Calculated properties

DD-r²SCAN run on corundum (aluminium oxide), Sb(Al), net spin 0 μB at charge 0 and 1 μB at charge -1 (remark: such barriers missed their lab check, and real ones can be far lower) finished: classical electron capture barrier at charge 0 from the configuration coordinate diagram = 0.00 eV, activation barrier for capture of an electron at charge 0, Marcus model = 0.01 eV
r²SCAN-D4//ωB97X-D3(BJ) run on dissociation of HfBr4 into HfBr3 and Br in the gas phase (remark: not checked against measurements) finished: bond dissociation energy at 0 K = 4.57 eV
r²SCAN with semicore states run on amorphous-phase In2O3, O atom (bonded to 4 In at 2.14 to 2.23 Å), defect-free, quenched sample 4 (remark: such values missed their lab check; a learned potential made the glass) finished: nuclear quadrupole coupling constant C_Q of ¹⁷O = -1.65 MHz
optB88-vdW//rev-vdW-DF2 run on BHN(CH3)2(ads) → BN(CH3)2(ads) + H(ads) on the W(110) surface (remark: not checked against measurements) finished: reaction energy at infinite separation of the adsorbed species = -0.08 eV
optB88-vdW//rev-vdW-DF2 run on the reaction BH2N(C(CH3)(NCH3))(CH3)* → BHN(C(CH3)(NCH3))(CH3)* + H* on Rh(111) (remark: the same calculation in rev-vdW-DF2 missed its lab check) finished: forward activation barrier from the adsorbed reactant = 0.03 eV, transition-state energy relative to the gas-phase reactant = -2.67 eV
DFT-r2SCAN run on amorphous In-Ga-Zn-O (In:Ga:Zn = 2:2:1), Zn atom (bonded to 6 O at 1.99 to 2.37 Å), defect-free, quenched sample 3 (remark: such values missed their lab check; a learned potential made the glass) finished: ⁶⁷Zn NQCC (C_Q) = 18.9 MHz, electric field gradient asymmetry parameter = 0.49
ωB97M-V with measured sublimation enthalpies run on reaction RuO4(g) + 1/3 (CH3)3CNH2(g) → Ru(s) + 4/3 CO2(g) + 1/3 NH3(g) + 4/3 H2O(g) (remark: this method missed its lab check) finished: ΔH_298K for the reaction = -8.13 eV
RPBE on rescaled r²SCAN geometries run on Al3Sc (Pm-3m), N trapped at a vacancy of Al, N next to 3 Al and 2 Sc (remark: not checked against measurements) finished: ZPE-uncorrected E_bind(N_i–vacancy) with attraction taken as positive = 0.66 eV, N–vacancy binding energy (relative to interstitial N, positive for attraction, with r2SCAN ZPE correction) = 0.65 eV
transition-state theory on optB88-vdW//r²SCAN+rVV10 run on amorphous MoO3 surface bearing 4.1 OH groups per square nanometer, a model of the native oxide on Mo metal, bis(cyclopentadienyl)dimethylhafnium adsorbed, 1.46 nm² cell (remark: not checked against measurements; one patch of a glass that a learned potential made) finished: Arrhenius activation energy Ea,des for desorption of the intact molecule, T = 250 °C = 0.90 eV, log10(k_des/s⁻¹) for molecular desorption at 150 °C = 7.4, log10(k_des/s⁻¹) for molecular desorption at 250 °C = 9.4, log10(k_des/s⁻¹) for molecular desorption at 350 °C = 10.8, log10(k_des/s⁻¹) for molecular desorption at 450 °C = 11.8
HISS run on substitutional Cl on the O site in amorphous Ga-Zn-O (Ga:Zn = 1:2), at an O site originally bonded to Ga at 1.89 Å, Zn at 1.96 Å, Zn at 2.01 Å, Zn at 2.02 Å, Fermi level at the conduction band minimum, against ½Cl2 and ½O2 (remark: a learned potential made the glass; not checked against measurements; one site in one model) finished: E^f (q = +1) = 2.19 eV
HISS run on Cl on O's site in amorphous InGaZnO4 (cooled at 270 K/ps) (remark: a learned potential made the glass; not checked against measurements; some of its traps are shallow in r2SCAN, and may ionise in a larger cell) finished: spread (1σ) of the +1/-1 defect transition level over sites = 0.20 eV
RPBE//r²SCAN+rVV10 run on unpassivated Si(111)-2×2 surface with silicon adatoms, neutral Sn atom on Si's site, 1.54 nm² cell (remark: r2SCAN+rVV10 missed its lab check) finished: segregation energy from the sixth atomic layer to an adatom's place (negative if favourable) = -1.29 eV, segregation energy from the sixth atomic layer to the top atomic layer (a site that bears an adatom) (negative if favourable) = -0.64 eV, segregation energy from the sixth atomic layer to the top atomic layer (a threefold site) (negative if favourable) = -0.77 eV, energy change on moving the atom from the sixth layer to the second layer = -0.44 eV, energy change on moving the atom from the sixth layer to the third layer = -0.20 eV
DFT-r2SCAN run on amorphous In-Zn-O with In:Zn = 1:2, Zn atom (bonded to 4 O at 1.95 to 1.99 Å), defect-free, quenched sample 2 (remark: such values missed their lab check; a learned potential made the glass) finished: ⁶⁷Zn NQCC (C_Q) = 9.3 MHz, electric field gradient asymmetry parameter = 0.75
r²SCAN-D4//ωB97X-D3(BJ) run on the gas-phase protolysis NbI5 + N2H4 → Nb(NH2NH)I4 + HI (remark: the same calculation in ωB97M-V missed its lab check on transition metals' reaction enthalpies) finished: molar reaction enthalpy ΔrH at T = 298 K = -48.5 kJ mol⁻¹
DD-r²SCAN run on diamond-cubic germanium, Co(i), in its lowest form at each charge finished: relaxation volume in charge state +1 with the Fermi level at the valence band maximum = 7.8 Å^3, trace of the relaxation volume tensor for q = +1, EF at the CBM = 15.5 Å^3, dE_f/dε_∥ ((001) biaxial strain, tension positive, charge state +1, EF = E_VBM) = -47 meV/%, rate of change of formation energy with axial tensile strain, stress applied along [110] only, charge +1, electron chemical potential at the valence band maximum = -23 meV/%
scalar-relativistic CCSD(T) run on isolated neutral Rb–Bi diatomic system, lowest electronic state found, spin-unrestricted (remark: unlike r2SCAN's) finished: N↑ − N↓ at 2.4 Å separation = 0.00
CCSD(T)//ωB97X-D3(BJ) run on gaseous CoCl2Br, name: bromodichlorocobalt (remark: not checked against measurements) finished: vertical ionisation energy (VIE) = 10.95 eV, adiabatic IE with rearrangement upon ionization = 10.36 eV, AEA = 4.41 eV
HSE06 ΔSCF on r²SCAN geometries run on α-quartz silicon(IV) oxide, F(O)–Mg(Si) complex, charge -1, atom: F with 1 Si at 1.61 Å and 1 Mg at 2.04 Å, part of the defect (remark: such values missed their lab check, which had only other elements) finished: F 1s XPS chemical shift vs. F on the O site (q = +1) = -3.31 eV
detailed balance with unit sticking on r²SCAN+rVV10//rev-vdW-DF2 run on adsorbed SiCl3N(CH3)2 on Si-terminated tetragonal MoSi2(112) (remark: the same calculation in rev-vdW-DF2 missed its lab check on binding energies) finished: log10 of the thermal desorption rate constant k_des in s⁻¹ at 200 °C = 8.2, log10 of the thermal desorption rate constant k_des in s⁻¹ at 300 °C = 9.9, log10 of the thermal desorption rate constant k_des in s⁻¹ at 400 °C = 11.1
scalar-relativistic Hartree-Fock run on isolated neutral Mo–Sb diatomic system, lowest electronic state found, relative to the separate atoms (remark: not checked against measurements) finished: interatomic potential at 2.4 Å = 0.578 eV
DFT-r2SCAN run on oxygen vacancy in amorphous In–Ga–Zn–O (In:Ga:Zn = 3:2:1), mean over O sites bonded to 3 In + 1 Ga (remark: a learned potential made the glass; not checked against measurements) finished: energy relative to the average O site, charge +2 = -0.04 eV
DFT-r2SCAN run on amorphous In-Zn-O with In:Zn = 5:1, In atom (bonded to 6 O; 2.61 Å from the defect) at interstitial H (charge +1; as a hydroxyl; nearest metals In at 2.4 Å, Zn at 2.5 Å, In at 2.6 Å, Zn at 2.9 Å and In at 3.2 Å) (remark: not checked against measurements; a learned potential made the glass; without the cell's charged background, about 0.2 eV higher per unit of positive charge; with the core hole its sign may differ) finished: In 1s XPS binding energy shift (initial-state approximation) referenced to the mean of all In sites in the defect-free film = 0.21 eV, initial-state ΔBE(In 1s) vs. the same atom without the defect = 0.11 eV
ωB97M-V//ωB97X-D3(BJ) run on the gas-phase reaction Al(CH3CH(CH3)O)(CH3)2 + Si(NH2)4 → Al(NHSi(NH2)3)(CH3)2 + CH3CH(CH3)OH, second reactant: a molecular model of an amino group; surface modeled: silicon nitride (remark: not checked against measurements; the new group bends back onto the metal, which a surface may not allow) finished: molar reaction enthalpy ΔrH at T = 298 K = -11.1 kJ mol⁻¹, reaction Gibbs energy ΔrG at 100 °C and 1 bar = -8.5 kJ mol⁻¹, reaction Gibbs energy ΔrG at 200 °C and 1 bar = -8.5 kJ mol⁻¹, reaction Gibbs energy ΔrG at 300 °C and 1 bar = -8.6 kJ mol⁻¹, reaction Gibbs energy ΔrG at 400 °C and 1 bar = -8.7 kJ mol⁻¹
DFT-HSE06 run on nitrogen substituting for oxygen in amorphous Ga2O3, at an O site originally bonded to Ga at 1.82 Å, Ga at 1.87 Å, Ga at 2.16 Å, Fermi level at the conduction band minimum, against ½N2 and ½O2 (remark: a learned potential made the glass; not checked against measurements, and a related check on crystals missed; one site in one model) finished: E^f (q = +1) = 6.15 eV, E^f (q = -1) = 2.86 eV